Simulation summary

Q: What does r²SCAN+rVV10 give for a neutral F vacancy (site 1 of 3) in MgSnFeF6 in C2 (27-atom cell, from the pure elements) (remark: doubtful: it includes the strain energy of another functional's geometry)?
A: The defect formation energy is 5.32 eV.

Task: estimate the DFT (PBEsol) result for CuAuB2S4 in P1.
Answer: enthalpy of formation -0.23 eV per atom

Task: estimate the HSE06 hybrid DFT result for H substituting for O (6-fold site) in CsNaTiO3 in Cmcm (1 in 18).
Answer: calculated largest eigenvalue gap in the neighborhood of the Fermi level 3.067 eV, calculated energy gap between occupied and unoccupied states 2.307 eV, net spin magnetization integrated over the cell 1 μ_B and maximum local spin moment 0.676 μ_B

Q: What does HSE06@PBE give for the (001) surface of monoclinic AlNbO4 in C2/m (12.3 Å film)?
A: The calculated lowest direct bandgap is 5.434 eV.

Task: estimate the HSE06 hybrid DFT result for the PtNi2Al3(10-10) surface in P-3m1 (3.6 Å film) (remark: doubtful).
Answer: work function φ 4.25 eV

Task: estimate the r²SCAN+D4 result for a neutral Al_Ag center in La3Ag2Al7 in R-3m (48-atom cell, from the pure elements).
Answer: defect formation energy 0.27 eV

Q: What does vdW-DF give for a neutral H vacancy (site 4 of 4) in AlH3 in Cmcm (72-atom cell, Al-rich) (remark: doubtful: it includes the strain energy of another functional's geometry)?
A: The defect formation energy is 1.19 eV.

Q: What does HSE06 hybrid DFT give for a neutral Nb vacancy (site 1 of 5) in Nb14ZnSn in P4/mmm (32-atom cell)?
A: The electronic DOS in a window of about ±0.4 eV centered on the Fermi energy is 0.825 states/eV per atom.

Q: What does DFT (PBEsol) give for the ScHf4N4(001) surface in I4/m (6.7 Å film)?
A: The calculated electronic band gap is 0.00 eV.

Q: What does HSE06 hybrid DFT give for the ScBiS2(010) surface in C2/c (5.5 Å film)?
A: The calculated electronic band gap is 0.47 eV.

Q: What does rVV10 give for a neutral W-on-Se antisite (next to 2 Ta and 1 W) in TaWSe4 in Pmma (24-atom cell)?
A: The electronic DOS in a window of about ±0.4 eV centered on the Fermi energy is 0.361 states/eV per atom.

Q: What does r2SCAN meta-GGA give for Ca2SnSiO6 in C2/m?
A: The direction-averaged hole mass mh (harmonic mean) is 2.093 m_e, the Voigt–Reuss–Hill shear modulus is 102.2 GPa, the Young's modulus (Voigt–Reuss–Hill average) is 256.5 GPa, the Hill-averaged Poisson ratio is 0.255, the longitudinal sound speed in the polycrystalline material is 7.897 km s⁻¹ and the isotropic aggregate VS is 4.527 km s⁻¹.

Q: What does PBEsol+DMFT give for Ca2RhN2 in I4/mmm?
A: The largest long-lived d-shell local moment in the paramagnetic state is 0.269 μ_B, the maximum equal-time d-shell moment is 1.279 μ_B and the mass enhancement factor is 1.201.

Q: What does r²SCAN+SOC give for a neutral Pt vacancy (12-fold site) in Pt5SnP in P4/mmm (28-atom cell)?
A: The electronic DOS in a window of about ±0.4 eV centered on the Fermi energy is 0.326 states/eV per atom.

Task: estimate the HSE06 hybrid DFT result for BaSrGeSe4 in P21/m.
Answer: calculated largest eigenvalue gap in the neighborhood of the Fermi level 2.537 eV and calculated energy gap between occupied and unoccupied states 2.537 eV

Q: What does HSE06 hybrid DFT give for Ag2InBSe4 in I-4?
A: The calculated electronic band gap is 1.53 eV.

Q: What does HSE06 hybrid DFT give for a (101)-oriented slab of PdAuAl4 (about 14 Å thick ({111} on the underlying cubic axes))?
A: The work function φ is 4.36 eV.

Q: What does DFT (PBEsol) give for Zr4TiZn5 in P4/mmm?
A: The single-crystal elastic constant C44 is 79.87 GPa, the Hill-averaged Poisson ratio is 0.325, the longitudinal sound speed in the polycrystalline material is 5.055 km s⁻¹, the isotropic aggregate VS is 2.575 km s⁻¹ and the Debye temperature from elastic wave velocities is 332.5 K.

Q: What does AM05 give for a neutral V_Sr center (6-fold site) in Sr4HfO6 in R-3c (44-atom cell)?
A: The net spin magnetization integrated over the cell is 2.001 μ_B and the maximum local spin moment is 0.184 μ_B.

Task: estimate the MACE-MPA-0 (machine-learned potential) result for the Ti2V4W3(0001) surface in P-3m1 (8.0 Å film).
Answer: surface energy γ 3.30 J/m2

Task: estimate the MACE-MPA-0 (machine-learned potential) result for a neutral N_i center in Mg4ZrNb3N8 in R-3m (32-atom cell, from the pure elements) (remark: doubtful).
Answer: defect formation energy 2.71 eV

Task: estimate the HSE06+D3(BJ) result for a two-dimensional crystal of Nb2Sn3S6Se4 in Cm (1 layer).
Answer: EA 5.32 eV

Task: estimate the DFT (PBEsol) result for Y8CuAu5Zn2 in I4/mmm.
Answer: longitudinal sound speed in the polycrystalline material 3.874 km s⁻¹, isotropic aggregate VS 2.030 km s⁻¹ and Debye temperature from elastic wave velocities 241.4 K

Task: estimate the r2SCAN meta-GGA result for a neutral Pd-on-Pt antisite in ScPtPd6 in P4/mmm (32-atom cell).
Answer: electronic DOS in a window of about ±0.4 eV centered on the Fermi energy 1.107 states/eV per atom